crystal  system  theory  remark  configuration-coordinate difference ΔQ between the q = +3 and q = +2 equilibrium geometries [amu^½ Å]  maximum atomic displacement between charge states +3 and +2 [angstrom]
monoclinic HfO2  H_i–N_O complex, oxygen site having 3 hafnium neighbours, mean distance 2.08 Å, excess of spin-up over spin-down worth 1 μB at charge +3 and 0 μB at charge +2, charge +2 relaxed to a metastable form  HISS  one charge is never the lowest (negative U); it has rearranged away from the named sites; the pair isn't bound at some charges  4.58  0.40